Relaxed structures from a DFT study of the reaction O-Ti(OiPr)3* + H2O → O-Ti(OH)(OiPr)2* + iPrOH (co-reactant's ligand exchange; following O-H* + Ti(OiPr)4 → O-Ti(OiPr)3* + iPrOH; the grafted Ti is bonded to two O of the surface) on hydroxylated monoclinic HfO2(-111), with 2.3 terminal OH and 2.3 bridging OH per nm²

They can include metastable forms and reference structures, such as a clean host or a free molecule. Learned potentials proposed many of the starting structures, and made any amorphous part.

A slab (C6H26Hf36O81Ti), relaxed in r2SCAN+rVV10 with the first 45 atoms held:
150
Lattice="11.8704 0 0 -4.9449 11.0328 0 0 0 30" pbc="T T F"
H 5.751 0.775 6.004
H 0.148 4.439 6
H 6.411 8.122 6.001
O 6.536 0.742 6.556
O 0.933 4.409 6.553
O 7.196 8.091 6.554
H 7.313 2.317 6.789
H 1.708 5.995 6.787
H -3.897 9.674 6.787
O 7.827 3.063 7.194
O 2.221 6.74 7.193
O -3.384 10.418 7.194
O 10.59 0.437 7.717
O 4.985 4.115 7.717
O -0.62 7.793 7.717
O 4.18 0.523 7.891
O -1.425 4.201 7.891
O 4.84 7.878 7.891
O 1.743 1.992 8.309
Hf 9.5 2.307 8.263
O 8.008 5.67 8.308
Hf 3.895 5.984 8.263
O 2.403 9.348 8.307
Hf -1.71 9.662 8.263
Hf 6.26 0.164 8.485
O 8.253 0.694 8.528
Hf 3.756 2.563 8.468
Hf 0.655 3.841 8.484
O 2.648 4.372 8.528
Hf -1.849 6.241 8.467
Hf 6.92 7.519 8.484
O -2.957 8.05 8.527
Hf 4.416 9.918 8.467
Hf 0.508 0.409 8.787
Hf 6.774 4.087 8.787
Hf 1.168 7.764 8.787
O 5.817 2.116 9.188
O 0.213 5.793 9.187
O 6.478 9.47 9.187
O -0.556 2.245 9.378
O 5.71 5.923 9.378
O 0.104 9.6 9.378
O 8.502 3.201 9.728
O 2.897 6.879 9.728
O -2.708 10.556 9.728
O 3.698 2.763 10.43
O -1.912 6.45 10.437
O 4.365 10.119 10.435
O 6.609 0.144 10.789
O 1.005 3.825 10.785
O 7.285 7.508 10.804
O 0.209 0.291 10.943
O 6.474 3.981 10.937
O 0.863 7.662 10.945
Hf 5.492 1.975 11.289
Hf -0.126 5.663 11.308
Hf 6.157 9.329 11.294
Hf -0.268 2.275 11.535
Hf 6.001 5.961 11.543
O 4.221 0.415 11.616
O -1.385 4.081 11.605
O 4.887 7.771 11.609
Hf 0.388 9.637 11.59
O 9.625 1.672 11.668
Hf 8.511 3.485 11.747
O 4.023 5.366 11.669
Hf 2.902 7.179 11.747
O -1.588 9.034 11.7
Hf -2.687 10.85 11.752
Hf 8.358 0.115 11.979
Hf 2.754 3.809 11.964
Hf -2.822 7.451 12.02
O 1.777 1.793 12.347
O 8.037 5.464 12.368
O 2.431 9.158 12.353
O 7.224 1.943 12.5
O 1.63 5.639 12.494
O -3.968 9.305 12.539
O 4.556 3.017 12.83
O -1.072 6.639 12.864
O 5.212 10.343 12.851
O -0.279 2.528 13.564
O 5.989 6.228 13.579
O 0.368 9.907 13.62
O 8.797 3.477 13.894
O 3.216 7.197 13.907
O 2.421 3.694 14.047
O -2.387 10.902 13.959
O -3.164 7.323 14.149
O 3.098 11.031 14.079
Hf 1.475 1.701 14.488
Hf 7.742 5.338 14.497
Hf 2.106 9.04 14.494
O 5.596 1.432 14.79
Hf 7.591 1.926 14.805
Hf 4.496 3.266 14.781
O -0.005 5.039 14.769
Hf 1.983 5.613 14.791
O 6.271 8.755 14.793
Hf -3.639 9.315 14.753
Hf 5.144 10.567 14.809
Hf -1.101 6.808 14.914
O 0.91 7.435 14.949
O 0.237 0.107 14.982
Hf -1.271 3.425 15.034
O 6.514 3.786 15
Hf 4.995 7.153 15.031
Hf -0.601 10.921 15.163
O 9.666 1.556 15.434
O 4.058 5.269 15.422
O -1.529 8.927 15.4
O 3.256 1.78 15.525
O 9.498 5.208 15.564
O 3.928 9.015 15.559
O 0.425 2.702 16.101
O 6.684 6.377 16.116
O 1.179 10.072 16.074
H 0.94 3.466 16.477
H 7.205 7.082 16.54
H 1.686 10.801 16.51
O 1.712 4.999 16.727
O 7.33 1.383 16.761
O -3.686 8.868 16.78
O -1.131 7.132 17.069
H 2.526 4.949 17.235
O -1.282 10.667 17.219
H 8.15 1.348 17.261
Ti -2.013 8.863 17.363
H 4.297 1.51 17.701
H -1.216 6.416 17.701
H 1.845 1.398 18.003
C 3.858 0.657 18.228
C 2.514 1.059 18.796
H 0.816 10.859 18.804
O -2.108 8.612 19.142
H 2.054 0.211 19.311
C 4.845 0.181 19.276
H 2.639 1.872 19.515
H -0.418 6.585 19.823
H 5.101 1.012 19.937
H -0.531 10.412 19.875
H 8.91 6.225 19.954
H 0.25 8.161 20.256
C -1.906 8.046 20.412
C -0.518 7.429 20.509
H 7.883 7.509 20.603
C -3.009 7.036 20.684
H -1.982 8.862 21.146
H -0.334 7.064 21.522
H -2.905 6.609 21.684

A slab (C6H26Hf36O81Ti), relaxed in r2SCAN+rVV10 with the first 45 atoms held:
150
Lattice="11.8704 0 0 -4.9449 11.0328 0 0 0 30" pbc="T T F"
H 5.751 0.775 6.004
H 0.148 4.439 6
H 6.411 8.122 6.001
O 6.536 0.742 6.556
O 0.933 4.409 6.553
O 7.196 8.091 6.554
H 7.313 2.317 6.789
H 1.708 5.995 6.787
H -3.897 9.674 6.787
O 7.827 3.063 7.194
O 2.221 6.74 7.193
O -3.384 10.418 7.194
O 10.59 0.437 7.717
O 4.985 4.115 7.717
O -0.62 7.793 7.717
O 4.18 0.523 7.891
O -1.425 4.201 7.891
O 4.84 7.878 7.891
O 1.743 1.992 8.309
Hf 9.5 2.307 8.263
O 8.008 5.67 8.308
Hf 3.895 5.984 8.263
O 2.403 9.348 8.307
Hf -1.71 9.662 8.263
Hf 6.26 0.164 8.485
O 8.253 0.694 8.528
Hf 3.756 2.563 8.468
Hf 0.655 3.841 8.484
O 2.648 4.372 8.528
Hf -1.849 6.241 8.467
Hf 6.92 7.519 8.484
O -2.957 8.05 8.527
Hf 4.416 9.918 8.467
Hf 0.508 0.409 8.787
Hf 6.774 4.087 8.787
Hf 1.168 7.764 8.787
O 5.817 2.116 9.188
O 0.213 5.793 9.187
O 6.478 9.47 9.187
O -0.556 2.245 9.378
O 5.71 5.923 9.378
O 0.104 9.6 9.378
O 8.502 3.201 9.728
O 2.897 6.879 9.728
O -2.708 10.556 9.728
O 3.697 2.763 10.43
O -1.912 6.45 10.437
O 4.365 10.119 10.435
O 6.609 0.145 10.788
O 1.005 3.825 10.785
O 7.285 7.508 10.804
O 0.209 0.292 10.943
O 6.473 3.98 10.937
O 0.863 7.662 10.946
Hf 5.493 1.976 11.289
Hf -0.125 5.664 11.309
Hf 6.156 9.33 11.293
Hf -0.268 2.275 11.536
Hf 6.001 5.961 11.543
O 4.221 0.415 11.614
O -1.385 4.081 11.607
O 4.887 7.771 11.609
Hf 0.388 9.637 11.59
O 9.624 1.672 11.669
Hf 8.511 3.485 11.748
O 4.023 5.366 11.669
Hf 2.902 7.179 11.747
O -1.588 9.035 11.701
Hf -2.686 10.851 11.752
Hf 8.357 0.116 11.98
Hf 2.754 3.809 11.964
Hf -2.822 7.449 12.02
O 1.775 1.795 12.347
O 8.036 5.463 12.366
O 2.431 9.158 12.352
O 7.224 1.942 12.501
O 1.63 5.639 12.495
O -3.968 9.306 12.539
O 4.556 3.016 12.831
O -1.072 6.639 12.866
O 5.212 10.345 12.851
O -0.28 2.527 13.565
O 5.988 6.226 13.579
O 0.369 9.909 13.618
O 8.797 3.477 13.896
O 3.217 7.199 13.906
O 2.421 3.693 14.048
O -2.388 10.907 13.955
O -3.168 7.319 14.145
O 3.098 11.03 14.08
Hf 1.475 1.702 14.489
Hf 7.741 5.338 14.497
Hf 2.107 9.041 14.493
Hf -3.638 9.314 14.743
O 5.595 1.43 14.792
Hf 7.588 1.925 14.807
Hf 4.495 3.265 14.782
O -0.005 5.04 14.772
Hf 1.982 5.614 14.791
O 6.27 8.754 14.79
Hf 5.144 10.567 14.809
Hf -1.103 6.81 14.916
O 0.91 7.435 14.947
O 0.239 0.106 14.986
Hf -1.272 3.427 15.035
O 6.512 3.785 15.003
Hf 4.995 7.153 15.03
Hf -0.604 10.917 15.162
O 9.666 1.556 15.435
O 4.057 5.268 15.423
O -1.537 8.926 15.383
O 3.255 1.779 15.529
O 9.498 5.213 15.564
O 3.929 9.015 15.56
O 0.425 2.702 16.102
O 6.684 6.379 16.117
O 1.176 10.07 16.073
H 0.94 3.465 16.479
H 7.208 7.091 16.526
H 1.682 10.796 16.512
O 1.71 5.003 16.728
O 7.33 1.383 16.762
O -3.69 8.846 16.769
O -1.109 7.15 17.081
H 2.525 4.955 17.237
O -1.288 10.655 17.217
H 8.151 1.35 17.262
Ti -2.023 8.855 17.365
H 4.282 1.495 17.723
H -1.113 6.456 17.744
H 1.828 1.362 18.008
C 3.845 0.634 18.239
C 2.496 1.031 18.804
H 0.83 10.902 18.811
O -2.213 8.668 19.14
C 4.83 0.144 19.281
H 2.039 0.184 19.322
H 2.615 1.847 19.52
H 7.307 7.467 19.598
H 7.173 9.217 19.8
H -0.514 10.313 19.814
H 5.025 0.942 20.001
C 7.57 8.306 20.248
H -2.438 6.272 20.328
C -2.79 8.396 20.393
C -2.181 7.125 20.962
H -1.095 7.209 21.012
H -2.538 9.238 21.054
H 7.099 8.157 21.221
H -2.563 6.931 21.965

A slab (C6H26Hf36O81Ti), relaxed in r2SCAN+rVV10 with the first 45 atoms held:
150
Lattice="11.8704 0 0 -4.9449 11.0328 0 0 0 30" pbc="T T F"
H 5.751 0.775 6.004
H 0.148 4.439 6
H 6.411 8.122 6.001
O 6.536 0.742 6.556
O 0.933 4.409 6.553
O 7.196 8.091 6.554
H 7.313 2.317 6.789
H 1.708 5.995 6.787
H -3.897 9.674 6.787
O 7.827 3.063 7.194
O 2.221 6.74 7.193
O -3.384 10.418 7.194
O 10.59 0.437 7.717
O 4.985 4.115 7.717
O -0.62 7.793 7.717
O 4.18 0.523 7.891
O -1.425 4.201 7.891
O 4.84 7.878 7.891
O 1.743 1.992 8.309
Hf 9.5 2.307 8.263
O 8.008 5.67 8.308
Hf 3.895 5.984 8.263
O 2.403 9.348 8.307
Hf -1.71 9.662 8.263
Hf 6.26 0.164 8.485
O 8.253 0.694 8.528
Hf 3.756 2.563 8.468
Hf 0.655 3.841 8.484
O 2.648 4.372 8.528
Hf -1.849 6.241 8.467
Hf 6.92 7.519 8.484
O -2.957 8.05 8.527
Hf 4.416 9.918 8.467
Hf 0.508 0.409 8.787
Hf 6.774 4.087 8.787
Hf 1.168 7.764 8.787
O 5.817 2.116 9.188
O 0.213 5.793 9.187
O 6.478 9.47 9.187
O -0.556 2.245 9.378
O 5.71 5.923 9.378
O 0.104 9.6 9.378
O 8.502 3.201 9.728
O 2.897 6.879 9.728
O -2.708 10.556 9.728
O 3.695 2.761 10.429
O -1.909 6.452 10.439
O 4.365 10.12 10.434
O 6.609 0.143 10.787
O 1.004 3.827 10.786
O 7.286 7.51 10.806
O 0.21 0.292 10.942
O 6.472 3.98 10.936
O 0.862 7.661 10.946
Hf 5.492 1.976 11.289
Hf -0.127 5.664 11.313
Hf 6.156 9.33 11.294
Hf -0.268 2.276 11.536
Hf 6 5.961 11.54
O 4.223 0.415 11.621
O -1.385 4.082 11.608
O 4.886 7.772 11.607
Hf 0.389 9.635 11.588
O 9.627 1.671 11.67
Hf 8.511 3.483 11.747
O 4.021 5.367 11.669
Hf 2.901 7.18 11.747
O -1.589 9.034 11.7
Hf -2.687 10.852 11.751
Hf 8.357 0.114 11.98
Hf 2.754 3.809 11.964
Hf -2.82 7.45 12.022
O 1.775 1.794 12.348
O 8.036 5.462 12.362
O 2.432 9.157 12.353
O 7.225 1.94 12.495
O 1.628 5.639 12.5
O -3.967 9.309 12.539
O 4.555 3.019 12.828
O -1.07 6.637 12.881
O 5.212 10.346 12.85
O -0.274 2.537 13.567
O 5.986 6.23 13.572
O 0.369 9.892 13.615
O 8.796 3.471 13.892
O 3.211 7.201 13.908
O 2.421 3.693 14.046
O -2.387 10.91 13.956
O -3.175 7.322 14.141
O 3.096 11.028 14.08
Hf 1.477 1.705 14.494
Hf 7.737 5.337 14.488
Hf 2.103 9.039 14.5
Hf -3.639 9.312 14.742
O 5.594 1.431 14.767
Hf 7.59 1.924 14.807
Hf 4.498 3.268 14.781
O -0.001 5.045 14.809
Hf 1.985 5.612 14.792
O 6.269 8.756 14.786
Hf 5.143 10.568 14.808
Hf -1.109 6.818 14.933
O 0.239 0.105 14.986
Hf -1.272 3.427 15.035
O 6.513 3.785 14.999
Hf 4.996 7.155 15.027
O 0.912 7.432 14.985
Hf -0.603 10.927 15.141
O 9.669 1.556 15.433
O 4.066 5.271 15.413
O -1.538 8.913 15.386
O 3.258 1.792 15.544
O 9.493 5.214 15.539
O 3.927 9.016 15.563
O 0.423 2.695 16.106
O 6.683 6.376 16.11
O 1.155 10.066 16.074
H 0.951 3.449 16.482
H 7.207 7.087 16.523
H 1.649 10.783 16.537
O 1.762 4.974 16.727
O 7.324 1.392 16.755
O -3.708 8.812 16.764
O -1.207 7.117 17.148
O -1.356 10.678 17.135
H 2.593 4.915 17.205
H 8.133 1.364 17.272
Ti -2.048 8.84 17.369
H -0.565 5.228 17.553
H 3.356 0.388 17.695
H 8.848 5.364 18
C -0.986 6.065 18.12
H 0.965 6.823 18.588
C -2.295 5.649 18.761
C 0.059 6.525 19.116
O -2.247 9.013 19.148
H 7.063 9.559 19.295
H -2.129 4.796 19.423
H -2.706 6.467 19.356
H -0.316 7.365 19.703
H 0.31 5.707 19.795
H 7.334 8.061 20.193
C 7.483 9.143 20.211
C -2.906 9.464 20.31
H -2.778 10.556 20.354
H 6.943 9.553 21.067
H -2.358 7.761 21.513
C -2.252 8.848 21.536
H -1.189 9.092 21.567
H -2.723 9.221 22.446
